Computed values

When the band of the O-H stretch of weakly hydrogen-bonded OH bonded to Hf and Si (mixed with the O-H stretch of hydrogen-bonded OH bonded to Si; one mode per cell) at the reacting site after the step O-HfCl3* + HCOOH → O-HfCl2(O2CH)* + HCl (earlier: HfCl4 binds at O-H and loses Cl as HCl) on OH-terminated α-cristobalite SiO2(101) with 4.9 single Si-OH groups per nm² (cell area 1.6 nm²) is calculated with r2SCAN+rVV10 (remark: the product may have lower forms), the mean length of the stretching bonds is 0.974 Å, the Cartesian force constant between the bond's two atoms (along the bond) is 44.6 eV/Å², the share of the named motion in the band is 59 % and the hydrogen-bond length from H to O is 2.34 Å. When the band of the antisymmetric Si-N stretch of NH bonded to two Si (one mode per cell) at the reacting site after the step N-H* + Hf(NMe2)4 → N-Hf(NMe2)3* + HNMe2 on β-Si3N4(0001) surface terminated with 6.0 NH2 and 6.0 NH per nm² (cell area 1.5 nm²) is calculated with rev-vdW-DF2 (remark: the product may have lower forms), the mean length of the stretching bonds is 1.716 Å. When the band of the antisymmetric C-H stretch of CH3 bonded to Si (2 modes per cell) at the reacting site after the step SiH3CH3(g) → SiH3* + CH3* (at two bonded surface atoms (bare Si and bare Si)) on H-terminated Si(110) (apart from the reaction site) (cell area 1.3 nm²) is calculated with r2SCAN+rVV10 (remark: the product may have lower forms), the mean length of the stretching bonds is 1.092 Å and the Cartesian force constant between the bond's two atoms (along the bond) is 30.4 eV/Å². We ran r2SCAN+rVV10 on the band of the O-H stretch of OH bonded to two Al (one mode per cell) at the reacting site after the step O-H* + (O)2HfCl2* → (O)3HfCl* + HCl (earlier: HfCl4 binds at O-H and loses Cl as HCl, then the grafted group loses Cl as HCl to another O-H) on hydroxylated α-Al2O3(0001) surface with 15.3 bridging OH groups per nm² (cell area 1.4 nm²) (remark: the product may have lower forms) and found that its mean length of the stretching bonds is 0.960 Å and its Cartesian force constant between the bond's two atoms (along the bond) is 50.0 eV/Å². When the band of the Si-C stretch of CH3 bonded to Si (one mode per cell) at the reacting site before the step F* + SiMe3* → SiMe3F (earlier: SiMe3F dissociates at its bond to F) on bare Mo(110) (1.1 nm² cell) is calculated with rev-vdW-DF2, the mean length of the stretching bonds is 1.905 Å. When the band of the O-H stretch of hydrogen-bonded OH bonded to two Zr (one mode per cell) at the reacting site before the step O-H* + O-HfCl3* → (O)2HfCl2* + HCl (earlier: HfCl4 binds at O-H and loses Cl as HCl) on hydroxylated monoclinic ZrO2(-111), with 4.5 bridging OH per nm² (1.3 nm² cell) is calculated with PBEsol, the mean length of the stretching bonds is 0.985 Å. We ran r2SCAN+rVV10 on the band of the O-H stretch of hydrogen-bonded OH bonded to two Hf (the higher in wavenumber of 2 such; one mode per cell) at the reacting site after the step O-H* + (O)2HfCl2* → (O)3HfCl* + HCl (earlier: HfCl4 binds at O-H and loses Cl as HCl, then the grafted group loses Cl as HCl to another O-H; one surface proton had also moved) on hydroxylated m-HfO2(001) (7.6 μ-OH per nm²) (cell area 1.1 nm²) (remark: the product may have lower forms) and found that its mean length of the stretching bonds is 0.979 Å, its Cartesian force constant between the bond's two atoms (along the bond) is 41.6 eV/Å² and its hydrogen-bond length from H to O is 2.02 Å. We ran PBEsol on the band of the Ge-O stretch of OH bonded to Ge (4 modes per cell) at the reacting site before the step O-H* + SiMe3(NMe2) → O-SiMe3* + HNMe2 on dimerized Ge(100)-(2×1) slab with one Ge–OH and one Ge–H bond per dimer (all Ge–OH on the same side of the row) (cell area 1.3 nm²) and found that its mean length of the stretching bonds is 1.812 Å. When the band of the antisymmetric Ga-C stretch of CH3 bonded to Ga (one mode per cell) at the reacting site before the step O-GaMe2* + H2O → O-GaMe(OH)* + CH4 (earlier: GaMe3 binds at O-H and loses Me as CH4) on amorphous InGaZnO4 with 6.9 OH per nm² (1.2 nm² cell) is calculated with r2SCAN+rVV10 (remark: one small patch, and a learned potential made the glass), the mean length of the stretching bonds is 1.955 Å and the Cartesian force constant between the bond's two atoms (along the bond) is 12.3 eV/Å². When the band of the symmetric W-F stretch of F bonded to Ru and W (one mode per cell) at the reacting site after the step WF5* → WF4* + F* (earlier: WF6 dissociates at its bond to F) on bare Ru(0001) (1.0 nm² cell) is calculated with rev-vdW-DF2 (remark: the product may have lower forms), the mean length of the stretching bonds is 1.947 Å. When the band of the Ti-Cl stretch of Cl bonded to Ti (one mode per cell) at the reacting site after the step TiCl4 → TiCl3* + Cl* on clean (111) surface of rhodium (cell area 1.0 nm²) is calculated with PBEsol (remark: the product may have lower forms), the mean length of the stretching bonds is 2.206 Å.